Simulation summary

Compound & Symmetry & System & Theory & Remark & Result \\
\hline
gas-phase reaction WO2Br2 → WO2Br + Br & - & - & CCSD(T)//PBE0-D3(BJ) & not checked against measurements & ΔrH(298 K) 380.3 kJ mol⁻¹ \\
amorphous 3:1:2 indium-gallium-zinc oxide & - & O atom (bonded to 3 In and 1 Zn at 1.92 to 2.23 Å), defect-free quenched configuration #1 & LAK on r2SCAN geometries & such values missed their lab check; a learned potential made the glass; the sign means little, as η is near 1 & NQCC C_Q for ¹⁷O 1.42 MHz \\
reaction Rh(acac)(CO)* → Rh(acac)* + CO* on Al/Rh-terminated RhAl(110) & - & acac: acetylacetonate & harmonic transition-state theory on RPBE//rev-vdW-DF2 & an earlier saddle may be higher & lg(k_fwd/s⁻¹) at 200 °C 4.7; lg(k_fwd/s⁻¹) at 300 °C 6.1; lg(k_fwd/s⁻¹) at 400 °C 7.0; log10 of the reverse reaction rate per site in s⁻¹ at unit coverages and 300 °C 8.3 \\
cubic diindium trioxide & - & F_O-N_O, charge +1, spin 1/2, about C1 symmetry, nucleus: F with 4 In at 2.28 to 2.37 Å, part of the defect, 2.72 Å from the atom with the most spin & PBEsol on HSE06 geometries & in a test radical the isotropic part was over 25% off the all-electron value & ¹⁹F isotropic hfc constant 17.9 MHz; ¹⁹F dipolar hyperfine coupling T (A∥ = A_iso + 2T) 25.7 MHz \\
dehydrated amorphous SiO₂ surface exposing strained silicon atoms and bearing 1.4 free OH groups per square nanometer & - & C atom (bonded to H, 2 C and Hf; one of 5 alike) of intact adsorbed HfCp(NMe2)3, θ = 0.69 nm⁻² & r2SCAN ΔSCF on r2SCAN+rVV10 geometries & not checked against measurements; one small patch, and a learned potential made the glass; the surface is metastable, as it has a lower form; partly dissociated, with a bond stretched by over 18% & C 1s chemical shift ΔEb against C with H, 2 C and Hf neighbours in HfCp(NMe2)3 vapour 1.04 eV; initial-state part of the C 1s shift (relative to C bonded to H, 2 C and Hf in gaseous HfCp(NMe2)3) 1.62 eV; final-state (screening) part of the C 1s shift (relative to C bonded to H, 2 C and Hf in gaseous HfCp(NMe2)3) -0.58 eV \\
amorphous 1:1:2 indium-gallium-zinc oxide & - & O atom (neighbours Zn at 1.89 Å (which has 4 O), Ga at 1.92 Å (4 O), Ga at 1.95 Å (4 O), Zn at 2.09 Å (4 O)), defect-free quenched configuration #6 & r2SCAN ΔSCF & not checked against measurements; a learned potential made the glass & O 1s core-level binding energy shift relative to the O average in the defect-free film 1.47 eV \\
amorphous InGaZnO4 & - & O atom (bonded to 2 In and 1 Ga at 1.86 to 2.14 Å), defect-free, quenched sample 8 & HSE06 on r2SCAN geometries & such values missed their lab check; a learned potential made the glass & NQCC C_Q for ¹⁷O 4.55 MHz \\
polar orthorhombic (Pca21) ZrO2 with In on 6.25% of the cation sites and compensating vacancies on 1.56% of the O sites & - & stress-free, one quasi-random Zr30In2O63 cell, uniform polarization reversal through the tetragonal structure & HSE06 on r2SCAN+rVV10 geometries & not checked against measurements & ΔEsw (switching barrier) 30.3 meV per formula unit \\
*CH₃CH(CH₃)OH → *CH₃C(CH₃)OH + *H over Rh(111) & - & - & harmonic transition-state theory on optB88-vdW//rev-vdW-DF2 & the same calculation in rev-vdW-DF2 missed its lab check on barriers & lg(k_fwd/s⁻¹) at 200 °C 4.7; lg(k_fwd/s⁻¹) at 300 °C 6.1; lg(k_fwd/s⁻¹) at 400 °C 7.1; log10 of the reverse reaction rate per site in s⁻¹ at unit coverages and 300 °C 5.6; log10 of the fraction of gas-phase collisions with the surface that lead to reaction at 300 °C -3.0 \\
gallium(III) antimonide (GaSb) & #216 & Si_Sb at the (111) intrinsic stacking fault, defect charge of -1 & PBEsol on r2SCAN geometries & not checked against measurements & dopant segregation energy at the site closest to the fault plane, taken from the side of the polar fault with the lower dopant energy, negative values meaning segregation is favored 0.062 eV; minimum segregation energy over sites near the planar fault, for the side of the polar fault on which the defect has the lower energy, negative if bound to the fault 0.034 eV \\
a bilayer of WSSe (Se-W-S from the bottom) on MoSSe (S-Mo-Se from the bottom) midway between AbA BaB and AbA CbC stacking & - & sites lettered from the bottom, anions in capitals, strained to a common lattice & rev-vdW-DF2 & not checked against measurements; sensitive to the choice of valence shells & E − E(AbA BaB) 27.23 meV per unit cell; distance from the top atomic plane of the lower layer to the bottom atomic plane of the upper layer 3.366 Å \\
antipolar Pbca phase of HfO₂ with 6.25% of the cations replaced by Gd, another 3.12% by Ce and 1.56% of the O atoms removed for charge compensation & - & no applied stress, one SQS realization with cell contents Hf₂₉Gd₂CeO₆₃ & r2SCAN+rVV10 & - & effective coordination number around O 3.4; mean bond length at O sites 2.139 Å \\
interstitial H near the interfaces of the HfO₂/SiO₂ stack on Si(001) & - & amorphous SiO₂ side, 0.2 Å from Si/SiO₂ interface 1 at the upper Si(001) face, +1 charge state bonded to 2 Si, -1 state to 1 Si & TASK & one site in one model; shallow levels aren't counted; its depth differs with its charge & most stable defect charge state with the Fermi energy at the top of the silicon valence band 1 e; equilibrium charge state at EF = EC in Si -1 e \\
bare GaN(10-10) & - & surface Ga atom (bonded to 3 N, and to O of the adsorbate; level with the adsorbate-free surface's top heavy atom; Ga-N 1.90 to 1.93 Å, Ga-adsorbate O 1.87 Å) beside reacted acetylacetone (enol) (split into C5H7O2 (on Ga) and H (on N)), coverage 1.01 per nm² & PBEsol ΔSCF on r2SCAN+rVV10 geometries & its lab check passed, but had no case like this; other products may be lower & XPS chemical shift of Ga 2p3/2 from the substrate component 0.64 eV \\
sapphire (aluminum(III) oxide) & - & Asᵢ center & r²SCAN & the guest may have taken a host atom's site & net atomic charge of As from Bader analysis, defect charge state +5 2.91 e; net atomic charge of As from Bader analysis, defect charge state -3 -2.22 e \\
the reaction Al(N(CH3)2)I2* → Al(N(CH3)2)I* + I* on Al-terminated γ-TiAl(110) & - & - & rev-vdW-DF2 & this method missed its lab check & activation energy from the adsorbed reactant 0.05 eV; transition-state energy referenced to the vapor-phase reactant -2.57 eV \\
amorphous SiO₂ with a monoclinic HfO₂(001) overlayer & - & O atom (bonded to 1 Si at 1.64 Å and 2 Hf at 2.15 to 2.19 Å; 2.4 Å from the defect's centre; 0.2 Å into the amorphous SiO2 from the interface) at an O vacancy (charge -1; spin moment 1 μB; 0.5 Å into the monoclinic HfO2 from the interface) in a stack & PBEsol ΔSCF on HSE06 geometries & atoms' shifts narrowly missed their lab check; one small model of the interface & O 1s chemical shift due to initial-state effects, relative to the same atom in the defect-free system -0.32 eV; final-state contribution to the O 1s core-level shift relative to the same atom without the defect -0.12 eV \\
the gas-phase silylation ZrF4 + Si2H6 → Zr(SiH3)F3 + SiH3F & - & - & PW6B95-D3(BJ)//ωB97X-D3(BJ) & not checked against measurements & ΔrH(298 K) 97.1 kJ mol⁻¹ \\
La-doped m-ZrO₂ (P21/c), 12.5 cat% La, with 3.12% compensating O vacancies & - & no applied stress, one SQS realization with cell contents Zr₂₈La₄O₆₂ & HSE06 on r2SCAN+rVV10 geometries & not checked against measurements; the polar phase is strongly distorted & relative energy with respect to the ferroelectric Pca2_1 phase -20.0 meV per formula unit \\
ruthenocene on clean W(110) & - & not dissociated, surface concentration 0.88E14 cm-2 & rev-vdW-DF2 & the same calculation in r2SCAN+rVV10 missed its lab check; partly dissociated, with a bond stretched by over 18% & adsorption energy, negative when adsorption is favourable -2.64 eV \\
amorphous 1:2:1 indium-gallium-zinc oxide & - & O atom (neighbours Ga at 1.84 Å (which has 4 O), Ga at 1.92 Å (4 O), Zn at 2.02 Å (4 O); 2.56 Å from the defect) at interstitial H (charge 0; as H on metal; nearest metals Zn at 1.7 Å, Ga at 2.5 Å, Ga at 2.8 Å, Ga at 2.9 Å and In at 2.9 Å) & r²SCAN & a learned potential made the glass; this form is never the stable one in HSE06 & atomic s spin population ρs in the PAW sphere 0.003 electrons; on-site p spin magnetisation within the PAW radius 0.053 electrons \\
regular Si-O bond near the interface of SiO2 on the polar faces of GaN & - & 1.3 Å into the amorphous SiO2 from interface 1, the Ga face, (0001), of GaN against SiO2, total charge 0, reaction: Si-O + H2O → Si-OH + H-O & r²SCAN & one path at one site in one model; an end point may not be fully relaxed; more than one step, with one saddle converged; not checked against measurements & barrier for the forward reaction 2.26 eV \\
cobalt disilicide (CoSi₂) & #225 & self-supporting film (orientation (111), thickness 1.84 nm), 18 atomic planes, both surfaces ending in Si 0.77 Å above the adjacent Co plane as cut, ordered N overlayer adsorbed on the upper surface at a coverage of 8.2 atoms nm⁻² & PBEsol on rescaled r2SCAN geometries & - & DOS at EF per conductor atom 0.387 states/(eV atom) \\
gas-phase reaction Ru(CO)5 → Ru(CO)4 + CO & - & - & RPBE//PBE0-D3(BJ) & the same calculation in ωB97M-V missed its lab check & ΔrH(298 K) 105.9 kJ mol⁻¹ \\